[HSE06] Ga dangling bond (backed by two As and one O) with added F near the interface of Al2O3 on Ga-terminated GaAs(001), depth 0.7 Å in GaAs from interface 1, upper cation-terminated GaAs(001)/Al2O3 interface (remark: one site in one model; the site was built around H, so may be tight; a lower structure may be missing; the passivant also bonds to other atoms; not checked against measurements): binding energy (positive if bound) relative to interstitial F 8.4 Å into the GaAs (Fermi level at the VBM of GaAs) = 2.15 eV, binding energy (positive if bound) relative to interstitial F 8.4 Å into the GaAs (Fermi level at mid-gap of GaAs) = 2.50 eV, binding energy (positive if bound) relative to interstitial F 8.4 Å into the GaAs (Fermi level at the CBM of GaAs) = 2.26 eV
[optB88-vdW//rev-vdW-DF2] Si(CH3)3(OC(CH3)(CHC(CH3)(O)))* dissociation to CH3* + Si(CH3)2(OC(CH3)(CHC(CH3)(O)))* on the (0001) facet of cobalt (remark: not checked against measurements): reaction energy (each species adsorbed separately) = -0.04 eV
[rev-vdW-DF2] cyclo[CH(O)CH2CH2CHCHCH2CH2CH](ads) + O(ads) → cyclo[CCH(O)CH2CH2CHCHCH2CH2](ads) + OH(ads) on Ir(100) (remark: not checked against measurements): reaction energy (each species adsorbed separately) = -1.01 eV
[LAK on r²SCAN geometries] am-In2O3, O atom (bonded to 4 In; 2.82 Å from the defect) at interstitial H (charge -1; as a hydroxyl; nearest metals In at 2.5 Å, In at 2.6 Å, In at 2.6 Å, In at 2.7 Å and In at 3.0 Å) (remark: such values missed their lab check; a learned potential made the glass; it may ionize in a larger cell; metals trap two of the electrons, and in HSE06 such forms are almost never as stable as charge +1; includes a lasting rearrangement of the glass): quadrupole coupling C_Q of ¹⁷O = 2.61 MHz
[r2SCAN] t-HfO2 (P42/nmc) with 3.12% N on the anion sites and 1.56% compensating O vacancies (per O site), epitaxially constrained to the polar phase's 0% biaxially strained (001) plane, in its own most stable orientation, Hf32O61N2 cell (remark: the same calculation in r2SCAN+rVV10 missed its lab check; the tetragonal cell is distorted, and is tetragonal only on average): energy relative to the polar Pca21 film = 59.8 meV per formula unit
[r²SCAN+rVV10 with PBEsol's Born charges and ε∞] perovskite BaTiO3 with 1 Y for Ti and 1 interstitial H in 8 formula units, lowest arrangement found, stress-free, space group P1, pseudocubic axes a ≤ b ≤ c, single domain at 0 K and fixed strain (remark: this method missed its lab check; seems to include a switch that may be irreversible; the cell is polar, so this may be a frozen ferroelectric's response): permittivity between fields of ±1 MV/cm (along a) = 81.5, polarization induced by 1 MV/cm (along a, in the stiffer sense) = 3.27 μC/cm², energy density stored at 1 MV/cm (along a, in the stiffer sense) = 1.59 J/cm³, polarization induced by 1 MV/cm (along a, in the softer sense) = 10.98 μC/cm², energy density stored at 1 MV/cm (along a, in the softer sense) = 4.79 J/cm³
[r2SCAN] amorphous Ga-Zn oxide (Ga:Zn = 1:5), O atom (bonded to 4 Zn; 2.62 Å from the defect) at interstitial H (charge +1; as a hydroxyl; nearest metals Zn at 2.4 Å, Zn at 2.4 Å, Zn at 2.5 Å, Zn at 2.6 Å and Zn at 2.8 Å) (remark: not checked against measurements; a learned potential made the glass; includes a lasting rearrangement of the glass; without the cell's charged background, about 0.2 eV higher per unit of positive charge; with the core hole its sign may differ): initial-state O 1s binding-energy shift (relative to its element's mean in the defect-free film) = -0.09 eV, initial-state O 1s binding-energy shift (relative to the same atom without the defect) = -0.01 eV
[HSE06-D3(BJ) on r²SCAN+rVV10 geometries] MgBr2 (top)/GaSe (bottom) bilayer with antiparallel alignment and AbbA CbA stacking, stacking written from the bottom layer up, anion sites capitalized, lattice mismatch fully accommodated by strain (remark: not checked against measurements): electrostatic potential step (vacuum above minus below) = 99.9 mV